Computed values

When the reaction MoO(PhEt)* → MoO* + PhEt* on Mo(321) (PhEt: ethylbenzene) is calculated with harmonic transition-state theory on rev-vdW-DF2 (remark: this method missed its lab check on barriers), the log10 of the rate constant of the forward reaction in s⁻¹ at 200 °C is 4.3, the log10 of the rate constant of the forward reaction in s⁻¹ at 300 °C is 5.8, the log10 of the rate constant of the forward reaction in s⁻¹ at 400 °C is 6.8 and the log10 of the reverse reaction rate per site in s⁻¹ at unit coverages and 300 °C is 6.2.
When the reaction Ti(N(CH3)2)(NH2)(Cp)* → Ti(HN(CH3)2)Cp(NH)* on N/Ti-terminated TiN(100) is calculated with harmonic transition-state theory on rev-vdW-DF2 (remark: this method missed its lab check on barriers; further bonds break past the saddle), the log10 of the rate constant of the forward reaction in s⁻¹ at 200 °C is -4.1, the log10 of the rate constant of the forward reaction in s⁻¹ at 300 °C is -1.1, the log10 of the rate constant of the forward reaction in s⁻¹ at 400 °C is 1.1 and the decadic logarithm of the backward rate coefficient in s⁻¹ at 300 °C is 8.3.
When CH₃NH(ads) → CH₃(ads) + NH(ads) on mixed-terminated (Al/Rh) RhAl(110) is calculated with harmonic transition-state theory on r²SCAN+rVV10//rev-vdW-DF2 (remark: the same calculation in rev-vdW-DF2 missed its lab check on barriers), the log10 of the rate constant of the forward reaction in s⁻¹ at 200 °C is -3.8, the log10 of the rate constant of the forward reaction in s⁻¹ at 300 °C is -0.8, the log10 of the rate constant of the forward reaction in s⁻¹ at 400 °C is 1.3 and the log10 of the reverse reaction rate per site in s⁻¹ at unit coverages and 300 °C is -4.7.
We ran harmonic transition-state theory on rev-vdW-DF2 on CH₂CHCCH(ads) → CH₂CHCC(ads) + H(ads) on CoAl(110) with mixed Al/Co termination (remark: this method missed its lab check on barriers) and found that its log10 of the rate constant of the forward reaction in s⁻¹ at 200 °C is 5.4, its log10 of the rate constant of the forward reaction in s⁻¹ at 300 °C is 6.9, its log10 of the rate constant of the forward reaction in s⁻¹ at 400 °C is 8.0, its log10 of the reverse reaction rate per site in s⁻¹ at unit coverages and 300 °C is 5.2 and its log10 of the reaction probability per incident gas molecule at 300 °C is 0.0.
When the reaction H2* → 2 H* on Sc/Si-terminated ScSi(010) (axes c < a < b) is calculated with harmonic transition-state theory on RPBE//rev-vdW-DF2 (remark: the program warned about an electronic state), the log10 of the rate constant of the forward reaction in s⁻¹ at 200 °C is 6.7, the log10 of the rate constant of the forward reaction in s⁻¹ at 300 °C is 7.7, the log10 of the rate constant of the forward reaction in s⁻¹ at 400 °C is 8.3, the log10 of the reverse reaction rate per site in s⁻¹ at unit coverages and 300 °C is 3.7 and the log10 of the reaction probability per incident gas molecule at 300 °C is -5.9.
We ran harmonic transition-state theory on r²SCAN+rVV10//rev-vdW-DF2 on the reaction Rh(acac)(CO)2* → Rh(CO)2* + acac* on Rh(111) precovered with 3.8 NH per nm² (1.57 nm² cell, acac: acetylacetonate) (remark: the same calculation in rev-vdW-DF2 missed its lab check on clean surfaces' barriers; the slab's lower magnetic state isn't used; may be too fast, as any rise to the separated fragments isn't counted) and found that its log10 of the rate constant of the forward reaction in s⁻¹ at 200 °C is 3.7, its log10 of the rate constant of the forward reaction in s⁻¹ at 300 °C is 5.6, its log10 of the rate constant of the forward reaction in s⁻¹ at 400 °C is 6.9 and its log₁₀ of the reaction probability per gas-surface collision at 300 °C, without blocking by the layer is 0.0.
When the decomposition of adsorbed SiCl₂OCH(CH₂N(CH₃)₂)(CH₃) to adsorbed SiClOCH(CH₂N(CH₃)₂)(CH₃) and adsorbed Cl over Ni-terminated δ-Ni₂Si(100) (indexed with b < a < c) is calculated with harmonic transition-state theory on RPBE//rev-vdW-DF2, the log10 of the rate constant of the forward reaction in s⁻¹ at 200 °C is 10.0, the log10 of the rate constant of the forward reaction in s⁻¹ at 300 °C is 10.5, the log10 of the rate constant of the forward reaction in s⁻¹ at 400 °C is 10.8 and the log10 of the reverse reaction rate per site in s⁻¹ at unit coverages and 300 °C is 8.5.
We ran harmonic transition-state theory on r²SCAN+rVV10//rev-vdW-DF2 on dissociation of adsorbed CH₃CH₂C into CH₃CHC* and H* on Al-terminated Al₃Ta(110) (remark: the same calculation in rev-vdW-DF2 missed its lab check on barriers) and found that its log10 of the rate constant of the forward reaction in s⁻¹ at 200 °C is 2.8, its log10 of the rate constant of the forward reaction in s⁻¹ at 300 °C is 4.5, its log10 of the rate constant of the forward reaction in s⁻¹ at 400 °C is 5.7 and its log10 of the reverse reaction rate per site in s⁻¹ at unit coverages and 300 °C is 7.2.